Simulation summary

We ran MACE-MPA-0 (machine-learned potential) on a (010) slab of ScZnSn (Pnma) (8.6 Å thick) and found that its E_surf is 0.9 J/m².

When a neutral titanium vacancy (VTi) (next to 1 Al, 8 Ru and 5 Ti) in Ti5Ru8Al3 (P2/m) (supercell of 32 atoms) is calculated with SG4, the near-Fermi-level density of states (DOS, window half-width ≈ 0.4 eV) is 0.686 states/eV per atom.

We ran PBEsol on iron incorporated on the silicon sublattice (FeSi) in BeAg2SiTe4 (I-4) (1 in every 4 substituted) and found that its energy of substitution is 1.1 eV.

We ran HSE06 on the (11-20) surface of GaBP2 (P3m1) (7.0 Å film) and found that its average nearest-neighbor distance is 2.061 angstrom, its geometric slab thickness excluding atomic radii is 6.403 angstrom and its minimum nearest-neighbour distance is 1.855 angstrom.

We ran r2SCAN on Ta substituting for Au in A15 V3Au (Pm-3n) (1 in 8) and found that its near-Fermi-level density of states (DOS, window half-width ≈ 0.4 eV) is 1.232 states/eV per atom.

When a (10-11) slab of SrMn2F6 (P-31m) (3.5 Å thick) is calculated with HISS, the electron affinity is 1.9 eV.

We ran rev-vdW-DF2 on indium incorporated on the silicon sublattice (InSi) in SrPd2GaSi (P4/nmm) (1 in every 8 substituted) and found that its near-Fermi-level density of states (DOS, window half-width ≈ 0.4 eV) is 0.518 states/eV per atom.

When a neutral iron-on-nickel antisite defect (FeNi) (site 3 of 5) in FeNi5 (Amm2) (36-atom cell, Fe-rich growth conditions) is calculated with PET-OMat-S (machine-learned potential), the defect formation energy is -0.2 eV.

When Cr2MoCo5 (Cmmm) is calculated with PET-OMat-S (machine-learned potential), the volume per atom is 11 Å³ per atom.

We ran r²SCAN+rVV10 on Ti2MoGe6 (C222) (remark: doubtful: it includes the strain energy of another functional's geometry) and found that its ΔH_f is -0.3 eV per atom.

We ran vdW-DF2 on a (100) slab of CaRuNiGa2 (I-4m2) (8.3 Å thick) (remark: doubtful: it includes the strain energy of another functional's geometry) and found that its E_surf is 1.1 J/m².

We ran rVV10 on CaMgAg2Au3 (C2) and found that its near-Fermi-level density of states (DOS, window half-width ≈ 0.4 eV) is 0.326 states/eV per atom.

When a neutral As vacancy (site 1 of 2) in In2Ga2PAs3 (C2) (32-atom cell, from the pure elements) is calculated with r²SCAN+SOC (remark: doubtful: it includes the strain energy of another functional's geometry), the defect formation energy is 3.0 eV.

We ran r2SCAN on a (10-10) slab of LaPdHg (P-62m) (13.4 Å thick) and found that its E_surf is 1.1 J/m².

We ran r2SCAN on ordered Al0.125In0.875P0.25Sb0.75 (Pm) and found that its crystal density is 5.262 g/cm³, its average nearest-neighbor distance is 2.702 angstrom, its a-axis lattice constant is 7.768 angstrom, its unit-cell edge length b is 4.482 angstrom, its unit-cell edge length c is 14.94 angstrom and its lattice angle β of the conventional cell is 99.96 deg.

When a neutral lanthanum-on-nickel antisite defect (LaNi) in LaIr3Ni2 (P6/mmm) (supercell of 36 atoms) is calculated with HSE06, the near-Fermi-level density of states (DOS, window half-width ≈ 0.4 eV) is 0.568 states/eV per atom.